Calculated properties

Calculations on AuBiTe2O8 in P2, monoclinic with LAK yield a calculated energy band gap of 1.38 eV.
When NaF (Fm-3m) is measured, the band gap is 11.5 eV (approximate). Calculations on rock-salt sodium fluoride with GGA-PBE yield a calculated energy band gap of 6.33 eV.
With GGA-PBEsol, we obtain for ZrSi3O8 in Immm, orthorhombic a calculated energy band gap of 3.10 eV.
Calculations on Sn2Ge5Se7 in C2/m with PW91 yield a calculated energy band gap of 0.00 eV.